formula  symmetry  case  functional  remark  result
Mo  #229  O interstitial at the 1/2⟨111⟩ 71° mixed dislocation, b = 1/2⟨111⟩, ξ ∥ ⟨111⟩, (110) glide plane, defect repeated periodically every 8.1 Å along the line  RPBE on PBEsol geometries  the same calculation in r2SCAN missed its lab check in other metals  binding energy to the dislocation (positive = attractive) 2.11 eV
Si  Fd-3m  B on Si's site at the perfect 60° dislocation, Burgers vector 1/2⟨110⟩, line along ⟨110⟩, glide plane (111), core structure: glide set, with a 5/7 ring and its core atoms paired along the line, one defect per 15.4 Å of line  HSE06 on r2SCAN geometries  the same calculation in r2SCAN missed its lab check  binding energy to the dislocation (positive = attractive) at a Fermi level 0.23 eV above the VBM 0.56 eV; binding energy to the dislocation (positive = attractive) at a Fermi level 0.73 eV above the VBM 0.56 eV
GaN  #186  Ga vacancy at the threading edge (a-type) dislocation, Burgers vector 1/3⟨11-20⟩, line along [0001], glide plane (1-100), core structure: 5/7 ring, one defect per 10.4 Å of line  r²SCAN  this method missed its lab check in Si  defect–dislocation binding energy (>0 attractive), Fermi level 51% up the band gap, core charge +1, bulk charge -1 5.15 eV; binding energy to the dislocation in charge state +1 (positive = attractive) 6.50 eV; binding energy to the dislocation in charge state 0 (positive = attractive) 5.35 eV; binding energy to the dislocation in charge state -1 (positive = attractive) 4.53 eV
W  #229  H interstitial at the 1/2⟨111⟩ 71° mixed dislocation, b = 1/2⟨111⟩, ξ ∥ ⟨111⟩, (110) glide plane, defect repeated periodically every 8.2 Å along the line  RPBE on PBEsol geometries  the same calculation in r2SCAN missed its lab check  binding energy to the dislocation (positive = attractive) 0.84 eV
Ge  #227  30° Shockley partial dislocation with an Ge interstitial, Burgers vector 1/6⟨112⟩, line along ⟨110⟩, glide plane (111), core structure: glide set, with its core atoms paired along the line, one defect per 16.1 Å of line  r²SCAN  this method missed its lab check in Si  binding energy to the dislocation in charge state 0 (positive = attractive) 1.69 eV
Ir  Fm-3m  Ti on Ir's site at the 1/2⟨110⟩ 60° dislocation, Burgers vector 1/2⟨110⟩, line along ⟨110⟩, glide plane (111), one defect per 8.1 Å of line  r2SCAN on PBEsol geometries  this method missed its lab check in other metals  binding energy to the dislocation (positive = attractive) 0.41 eV
GaAs  #216  C_As substitutional defect in the As core of a pure-edge Lomer dislocation, Burgers vector 1/2⟨110⟩, line along ⟨110⟩, glide plane (001), core structure: 5/7 ring, one defect per 16.0 Å of line  r²SCAN  this method missed its lab check in Si; includes the potential of a charged line, which depends on the cell; the crystal between the cell's cores is strongly sheared  binding energy to the dislocation (positive = attractive) at a Fermi level 0.24 eV above the VBM 1.44 eV; binding energy to the dislocation (positive = attractive) at a Fermi level 0.37 eV above the VBM 1.44 eV
Al  #225  Al-site Hf impurity at the 60° dislocation (b = 1/2⟨110⟩), b = 1/2⟨110⟩, ξ ∥ ⟨110⟩, (111) glide plane, defect repeated periodically every 8.5 Å along the line  RPBE on PBEsol geometries  the same calculation in r2SCAN missed its lab check  binding energy to the dislocation (positive = attractive) 0.15 eV